Formula & Symmetry & Method & Shear modulus [GPa] & Young's modulus [GPa] & Poisson ratio & Density [g/cm³] & Hydrostatic bulk modulus [GPa] & Universal anisotropy index \\
\hline
orthorhombic HfTa₃Si₂ & Fmm2, #42 & r²SCAN & 130 & 323 & 0.24 & 13 & 206 & 0.19 \\
monoclinic LiC₂O₂ & C2/m, #12 & r²SCAN & 16.2 & 43.5 & 0.34 & 1.91 & 35.2 & 9.2 \\
Sc5HfAg4 & P4/mmm & r²SCAN & 38.3 & 100 & 0.31 & 6.74 & 86.2 & 0.42 \\
orthorhombic Mg₂PtSn & Cmc2₁, #36 & r²SCAN & 30.7 & 82.0 & 0.34 & 7.52 & 83.2 & 0.67 \\